TaVRe in Imma, no. 74, +1% axial strain in the [001] direction
functional: DFT-PBEsol
density of states within about 0.2 eV of the Fermi level: 0.909 states/eV per atom
energy relative to the unstrained cell: 0.928 meV/atom
uniaxial stress, positive in tension: 1.806 GPa

PbSrTi2O6 in Fm-3m, on the lattice of BaSrTi2O6
functional: DFT-PBEsol
lowest optical phonon at the zone centre (negative if imaginary): -155.9 cm⁻¹